Calculated properties

We ran hybrid DFT (HSE06) on the aluminum arsenide AlAs [#136] and found that its theoretical band gap is 2.06 eV. In the lab, AlAs (F-43m) shows a band gap of 2.15 eV (300 K). We ran r2SCAN+U on K2ScPuO6 [Fm-3m] and found that its volume is 13.9 Å³/atom.